According to r²SCAN, the iron interstitial in zinc-blende GeSi has a closest iron–silicon distance, charge state +1 of 2.41 Å.
At the HSE06 level, the iron interstitial in beta-MoSi2 (P6_222, no. 180) shows a closest iron–silicon distance, charge state -1 of 2.03 Å and a closest iron–silicon distance, charge state -2 of 2.00 Å.
At the r²SCAN level, a substitutional iron atom in c-Si shows a closest iron–silicon distance, charge state 0 of 2.36 Å, a Fe dopant offset from the lattice site at q = 0 of 0.03 Å, a closest iron–silicon distance, charge state -1 of 2.24 Å and a Fe dopant offset from the lattice site at q = -1 of 0.09 Å.
At the r²SCAN level, interstitial Fe in FeSi-type RuSi (P213) (remark: this charge state isn't settled) shows a closest iron–silicon distance, charge state 0 of 2.06 Å.
According to HSE06, the iron interstitial in 4H-SiC (P6_3mc, no. 186) has a closest iron–silicon distance, charge state +2 of 2.11 Å, a closest iron–carbon distance, charge state +1 of 2.07 Å, a closest iron–carbon distance, charge state 0 of 1.83 Å, a closest iron–carbon distance, charge state -1 of 1.94 Å and a closest iron–carbon distance, charge state -2 of 2.01 Å.
According to r²SCAN, Fe on Si's site in GeSi3 (P-4m2) (an ordered alloy, on the 2g site with 2 Si + 2 Ge neighbours at a mean 2.38 Å) (remark: this charge state isn't settled) has a closest iron–silicon distance, charge state -1 of 2.36 Å and a Fe dopant offset from the lattice site at q = -1 of 0.03 Å.